Within HSE06, In6Bi3Pt (Cm) (remark: doubtful: the cell and its end members may not have kept one structure) is found to have an energy relative to the composition-weighted average of In3Bi2 and In3Pt2 in their P-3m1 forms of 33.97 meV/atom.